Computed values

Task: estimate the DFT (PBEsol) result for orthorhombic ordered TaSi<sub>0.75</sub>Ge<sub>0.25</sub> [Pmmm].
Answer: E<sub>f</sub> -0.25 eV/atom